Crystal & Case & Functional & Result \\
\hline
H$_2$O(ads) → OH(ads) + H(ads) on Ru(0001) at a CH$_3$ precoverage of 6.9 nm⁻² & lateral cell area: 1.02 nm² & harmonic transition-state theory on RPBE//rev-vdW-DF2 & log10 of the reverse rate coefficient in s⁻¹ per surface site at 300 °C, for unit coverages of the reacting species 7.3 \\
reaction Si3H8* → SiH3SiH2SiH2* + H* on Si-terminated IrSi(011) (axes b < a < c) precovered with 4.4 PF3 per nm² & lateral cell area: 1.57 nm² & harmonic transition-state theory on RPBE//rev-vdW-DF2 & log10 of the reverse rate coefficient in s⁻¹ per surface site at 300 °C, for unit coverages of the reacting species 2.9; log₁₀ of the reaction probability per gas-surface collision at 300 °C, without blocking by the layer -25.1 \\